At the DFT-LDA level, trigonal Ag2CoInPd [#156] ((0001) biaxial strain, ε_∥ = +2.4%, ε_⊥ = 0) shows a computed E_g of 0.00 eV.

At the r2SCAN meta-GGA level, trigonal La2O2Te [#164] shows a Debye temperature (elastic) of 313.3 K.

According to r2SCAN meta-GGA, Pd5CdAs [P4/mmm] (on the lattice of Pd5InAs) has a mean nearest-neighbour distance of 2.591 Å and an average of the 12 shortest interatomic distances from the Cd site of 2.850 Å.

According to DFT-LDA, KLi2P [R3m] has a CBM effective mass of 0.20 mₑ.